BaSr3Pd (space group Pm-3m, cubic)
functional: r2SCAN
electron-phonon coupling constant λ: 0.179
electrons' mean free path at 300 K: 11.07 nm

MgCuPdAu (space group Pmmm, orthorhombic), at the lattice parameters of MgPtPdAu
functional: PBEsol
electron-phonon coupling constant λ: 0.133
electrons' mean free path at 300 K: 31.09 nm

IrO2 (space group P4_2/mnm, tetragonal), -2.4% (110) biaxial strain
functional: r2SCAN
electron-phonon coupling constant λ: 0.171
electrons' mean free path at 300 K: 15.77 nm

AgAl (space group Pmma, orthorhombic)
functional: PBEsol
electron-phonon coupling constant λ: 0.291
electrons' mean free path at 300 K: 18.50 nm

Ba3CaAu (space group Pm-3m, cubic)
functional: r2SCAN
electron-phonon coupling constant λ: 0.211
electrons' mean free path at 300 K: 9.168 nm

fcc Ca
functional: PBEsol
electron-phonon coupling constant λ: 0.155
electrons' mean free path at 300 K: 13.89 nm

HfTa2NbC4 (space group Pmm2, orthorhombic), at the lattice parameters of HfTa2VC4
functional: r2SCAN
electron-phonon coupling constant λ: 0.726
electrons' mean free path at 300 K: 4.853 nm

Ta3MoSnP3 (space group Amm2), on the lattice of Ta3MoAsP3
functional: PBEsol
electron-phonon coupling constant λ: 0.343
electrons' mean free path at 300 K: 4.569 nm

HfNbMo2 (space group Pm, monoclinic), at the lattice parameters of TiNbMo2
functional: PBEsol
electron-phonon coupling constant λ: 0.606
electrons' mean free path at 300 K: 5.955 nm

TiCu2Ga (space group Fm-3m), on the lattice of TiCu2Al
functional: r2SCAN
electron-phonon coupling constant λ: 0.329
electrons' mean free path at 300 K: 6.321 nm

La2Al3Sn (space group Pmm2, orthorhombic)
functional: r2SCAN
electron-phonon coupling constant λ: 0.410
electrons' mean free path at 300 K: 5.949 nm

PtPd3Ge2Si2 (space group Amm2), on the lattice of PtNi3Ge2Si2
functional: r2SCAN
electron-phonon coupling constant λ: 0.202
electrons' mean free path at 300 K: 20.70 nm